Computed values

HISS run on rhombohedral ordered K2.5Li0.5Sb(10-10) surface (space group R-3m), thickness t = 5.1 Å (remark: doubtful: it includes the strain energy of another functional's geometry) finished: specific surface energy = 0.2 J m⁻²
BEEF-vdW run on Hf3ZrRh2 (space group P4/mmm), (110) surface, 9.2 Å film (remark: doubtful: it includes the strain energy of another functional's geometry) finished: specific surface energy = 1.7 J m⁻²
r²SCAN run on rhombohedral Nb4Rh(10-11) surface (space group R-3m), thickness t = 11.4 Å finished: specific surface energy = 2.7 J m⁻²
HSE run on ThSi2-type yttrium disilicide(110) surface (space group I41/amd), thickness t = 11.1 Å (remark: doubtful: it includes the strain energy of another functional's geometry) finished: specific surface energy = 0.7 J m⁻²
r²SCAN+SOC run on Pb5S2Se3 (space group Immm), (100) surface, 8.5 Å film finished: specific surface energy = 0.2 J m⁻²
HSE12 run on orthorhombic BaCd2(110) surface (space group Imma), thickness t = 6.6 Å (remark: doubtful: it includes the strain energy of another functional's geometry) finished: specific surface energy = 0.6 J m⁻²
SevenNet-l3i5 (machine-learned potential) run on tetragonal Rh5CuAl4(110) surface (space group P4/mmm), thickness t = 6.3 Å finished: specific surface energy = 1.7 J m⁻²
HSE run on LaYNi2Ge4 (space group Amm2), (110) surface, 4.4 Å film (remark: doubtful: it includes the strain energy of another functional's geometry) finished: specific surface energy = 1.3 J m⁻²